| compound | space group | theory | plasma frequency [eV] | root-mean-square Fermi velocity [×10⁵ m/s] | product of resistivity and mean free path [×10⁻¹⁶ Ω m²] | ħω_p,min [eV] | ħω_p (max) [eV] | ρλ along the most favorable axis [×10⁻¹⁶ Ω m²] |
|---|---|---|---|---|---|---|---|---|
| BaPd$_4$Ga$_6$ | P$\bar{6}$m2 | DFT (r2SCAN) | 4.99 | 7.53 | 15.5 | 3.98 | 6.55 | 9.69 |
| Cu3BrCl3 | P63/m | r2SCAN+U+rVV10 | 1.61 | 1.85 | 36.8 | 1.16 | 2.25 | 19.0 |
| La$_8$Sn$_2$Ge | C2/m | DFT (r2SCAN) | 2.00 | 2.21 | 29.6 | 1.84 | 2.25 | 24.0 |
| Y$_2$CoIrAl | Imm2 | DFT (r2SCAN) | 3.36 | 3.79 | 18.6 | 2.67 | 4.32 | 13.1 |
| K$_2$Ag$_2$TeSe$_4$ | C2/m | r2SCAN+rVV10 | 0.75 | 2.34 | 241 | 0.21 | 1.14 | 109 |
| Ta$_3$Co$_8$Al | P3m1 | DFT (r2SCAN) | 2.20 | 1.47 | 16.0 | 2.15 | 2.22 | 15.8 |
| La$_4$B$_3$C$_4$ | P2/m | DFT (r2SCAN) | 2.37 | 4.59 | 42.6 | 1.99 | 2.57 | 36.5 |
| BaMg$_3$In$_2$ | C2/m | DFT (r2SCAN) | 3.39 | 5.06 | 23.6 | 2.74 | 3.98 | 17.9 |
| ZrAu$_6$Al$_2$ | P$\bar{3}$m1 | DFT (r2SCAN) | 4.69 | 5.94 | 14.5 | 3.45 | 5.20 | 12.2 |
| Mg$_3$Ag$_4$Ga$_2$ | C2/m | DFT (r2SCAN) | 5.68 | 9.68 | 15.8 | 5.19 | 5.95 | 14.5 |
| KLiFe$_2$P$_2$ | P4mm | DFT (r2SCAN) | 0.89 | 2.40 | 155 | 0.73 | 0.95 | 134 |
| Sc$_3$HfBi$_4$ | Cmmm | r2SCAN+rVV10 | 3.52 | 6.17 | 24.9 | 3.45 | 3.60 | 23.9 |